Simulation summary

We ran r²SCAN+rVV10 on tris(acetylacetonato)ruthenium adsorbed on a full inhibitor layer of acetic acid (bound by AcOH → C2H3O2* + ½ H2; 7.6 per nm²), less one molecule per cell, on bare Ru(0001) (1.57 nm² cell) (remark: not checked against measurements) and found that its molecular ΔE_ads (negative for binding) is -1.12 eV.